First-principles data

Formula, Symmetry, Theory, Remark, Lowest Γ-point phonon frequency excluding acoustic modes (imaginary reported as negative) [1/cm]
GaFe2C, #194, DFT-PBEsol, not the ground state, 70.27
CuLiRbSe2, #119, SevenNet-0 (machine-learned potential), -, 49.26
WPd8, I4/mmm, MACE-MPA-0 (machine-learned potential), -, 83.18
Sr2SI2, #166, SevenNet-0+D3(BJ) (machine-learned potential), -, 42.51
Al3NiAg2, #156, MACE-MPA-0 (machine-learned potential), -, 37.66
Hf2TiPd4Bi4, Pm, PET-OMAD-S (machine-learned potential), -, 42.31
WZnN2, #194, hybrid DFT (HSE06), -, 56.41
Ag14RhCo, #65, PET-OMat-S (machine-learned potential), -, 62.19
InCr3, #223, SevenNet-0 (machine-learned potential), -, 89.22
K5PdAgO2, P4/mmm, MACE-MPA-0 (machine-learned potential), -, 42.84
Ga2Hg2S3Te, #6, PET-OMat-S (machine-learned potential), -, -36.05
CuAl6Sb2, P-62m, PET-OMat-S (machine-learned potential), -, -25.59